hydroxyl-terminated α-Al2O3(0001) at a bridging OH coverage of 15.3 nm⁻², O atom (in C10H14IrO4; bonded to C and Ir; O-C 1.28 Å, O-Ir 2.04 Å) of the adsorbed product of the step O-H* + Ir(acac)3 → O-Ir(acac)2* + Hacac, adsorbed at an areal density of 0.73/nm² / r2SCAN+rVV10 (remark: the product may have lower forms) / vertical distance above the highest heavy atom of the adsorbate-free surface 2.5 Å
bare monoclinic HfO2(001), N atom (in C10H30N5Ta; bonded to 2 C and Ta, and to Hf of the surface; N-C 1.47 Å, N-Ta 2.32 Å, N-surface Hf 2.16 Å) of reacted Ta(NMe2)5 (split into C8H24N4Ta (on Hf and O) and C2H6N (on Hf)), coverage 0.95 per nm² / r2SCAN+rVV10 (remark: the surface is metastable, as it has a lower form; includes a rearrangement of the slab; other products may be lower) / vertical distance above the highest heavy atom of the adsorbate-free surface 1.3 Å
H/Ru(0001) (1 ML, fcc hollow), C atom (in C8H22N2Si; bonded to N and 3 C; C-N 1.48 Å, C-C 1.53 Å) of reacted SiH2(NHtBu)2 (turned into C8H23N2Si (with H from the slab, on Ru)), adsorbed at an areal density of 0.63/nm² / r2SCAN+rVV10 (remark: other products may be lower) / vertical distance above the highest heavy atom of the adsorbate-free surface 4.4 Å
bare (110) surface of rutile TiO2, F atom (in F4Mo; bonded to Mo; F-Mo 1.91 Å) of reacted MoF6 (split into F4MoO (with O from the slab, on O and Ti) and 2 × F (on Ti)), adsorbed at an areal density of 0.87/nm² / r2SCAN+rVV10 (remark: other products may be lower) / vertical distance above the highest heavy atom of the adsorbate-free surface 1.8 Å